RbTiCl₃ (space group P-6m2); r2SCAN+rVV10; net moment 0.0 μB/atom
Rb₂KBiBr₆ (space group I4/m); r2SCAN+rVV10; net moment 0.0 μB/atom